First-principles data

## Y₆NiSb₂ (space group P-62m, No. 189)
PBEsol results
spin polarization near the Fermi level: 0.33 %
maximum local spin moment: 0.082 μ_B